First-principles data

## KPO2NH (space group R-3)
r²SCAN results
highest polar longitudinal frequency: 3326 cm-1

## La2ScGaO6 (space group P21/c), temp. 300 K
r²SCAN results
median free path (heat carriers): 62 nm
median speed (heat carriers): 3.2 km/s
median lifetime (heat carriers): 18 ps

## CrSb2 (space group Pnnm)
r²SCAN results
rms displacement at 298 K (Cr, a): 0.081 Å
rms displacement at 298 K (Cr, b): 0.079 Å
rms displacement at 298 K (Cr, c): 0.087 Å
rms displacement at 298 K (Sb, a): 0.083 Å
rms displacement at 298 K (Sb, b): 0.084 Å
rms displacement at 298 K (Sb, c): 0.094 Å

## Fe6Ge5 (space group C2/m), at 300 K
r²SCAN results
median free path (heat carriers): 12 nm
median speed (heat carriers): 2.6 km/s
median lifetime (heat carriers): 4.2 ps

## KCo2Se2 (space group I4/mmm)
r²SCAN results
mean phonon frequency (K): 106 cm-1
mean phonon frequency (Co): 161 cm-1
mean phonon frequency (Se): 149 cm-1

## CsMgCl3 (space group P63/mmc)
r²SCAN+rVV10 results
energy above hull: 0.0 meV/atom
cohesive energy: 3.66 eV/atom
density: 3.19 g/cm³
measured: density 3.09 g/cm³ (hexagonal, CsNiCl3 type, single crystal, X-ray density)

## Ge2Sb2Te5 (space group Cm), p-type conduction
HSE06 with spin–orbit coupling results
Seebeck coefficient at 600 K (doping 1e+18 per cm³): -35 μV/K
Seebeck coefficient at 600 K (doping 1e+19 per cm³): -27 μV/K
Seebeck coefficient at 600 K (doping 1e+20 per cm³): 52 μV/K
Seebeck coefficient at 600 K (doping 1e+21 per cm³): 76 μV/K

## In2AlMoO6 (space group R3), temp. 600 K
r²SCAN+U results
frequency below which heat is carried (50%): 68 cm-1
frequency below which heat is carried (90%): 128 cm-1

## ZrV2O7 (space group Pa-3), holes
HSE06 with spin–orbit coupling results
remark: The holes are so heavy that they may hop rather than move in bands, which the calculation assumes
Seebeck coefficient at 600 K (doping 1e+18 per cm³): 806 μV/K
Seebeck coefficient at 600 K (doping 1e+19 per cm³): 607 μV/K
Seebeck coefficient at 600 K (doping 1e+20 per cm³): 409 μV/K
Seebeck coefficient at 600 K (doping 1e+21 per cm³): 206 μV/K

## LaBi3S6 (space group P21/m), electrons
HSE06 with spin–orbit coupling results
Seebeck coefficient at 900 K (doping 1e+18 per cm³): -620 μV/K
Seebeck coefficient at 900 K (doping 1e+19 per cm³): -427 μV/K
Seebeck coefficient at 900 K (doping 1e+20 per cm³): -231 μV/K
Seebeck coefficient at 900 K (doping 1e+21 per cm³): -52 μV/K

## ZrCuGeAs (space group P4/nmm)
r²SCAN results
vibrational free energy (50 K): 30 meV/atom
vibrational free energy (100 K): 27 meV/atom
vibrational free energy (200 K): 10 meV/atom
vibrational free energy (298 K): -19 meV/atom
vibrational free energy (600 K): -150 meV/atom
vibrational free energy (1000 K): -384 meV/atom

## hexagonal Ga2S3, temp. 600 K
r²SCAN results
lattice thermal conductivity (a): 2.9 W/(m K)
lattice thermal conductivity (b): 2.9 W/(m K)
lattice thermal conductivity (c): 3.1 W/(m K)

## BiAl2SbO8 (space group Cmmm)
r²SCAN results
rms displacement along one axis at 0 K (Bi): 0.026 Å
rms displacement along one axis at 0 K (Al): 0.043 Å
rms displacement along one axis at 0 K (Sb): 0.028 Å
rms displacement along one axis at 0 K (O): 0.052 Å

## Hg2CdZnS4 (space group I-42m), temp. 300 K
r²SCAN results
lattice thermal conductivity (a): 1.4 W/(m K)
lattice thermal conductivity (b): 1.4 W/(m K)
lattice thermal conductivity (c): 0.73 W/(m K)

## In2GeS4 (space group C2/m)
HSE06 with spin–orbit coupling results
undoped Seebeck coefficient (best conducting, 600 K): -114 μV/K
undoped Seebeck coefficient (best conducting, 900 K): -42 μV/K
undoped Seebeck coefficient (second, 600 K): 88 μV/K
undoped Seebeck coefficient (second, 900 K): 57 μV/K
undoped Seebeck coefficient (third, 600 K): -779 μV/K
undoped Seebeck coefficient (third, 900 K): -548 μV/K

## Nd2Ta2O7Cl2 (space group C2/m)
r²SCAN results
mean phonon frequency (Nd): 139 cm-1
mean phonon frequency (Ta): 186 cm-1
mean phonon frequency (O): 437 cm-1
mean phonon frequency (Cl): 194 cm-1